DFT results

DFT (r2SCAN) run on monoclinic ZrO2 (P21/c), C on O's site next to interstitial F (remark: C_O–F_i can rearrange into a lower defect) finished: metastable (-2/-3) charge transition level above the VBM = 2.25 eV
DFT (r2SCAN) run on ferroelectric orthorhombic HfO2, Ta–H complex (Ta_Hf–H_i) finished: metastable (+2/+1) charge transition level above the VBM = 3.72 eV, metastable (+1/0) charge transition level above the VBM = 2.18 eV, metastable (-3/-4) charge transition level above the VBM = 4.82 eV
DFT (r2SCAN) run on wurtzite AlN (P63mc), O on N's site next to S on N's site finished: metastable (+2/+1) charge transition level above the VBM = 3.68 eV, metastable (+1/0) charge transition level above the VBM = 3.85 eV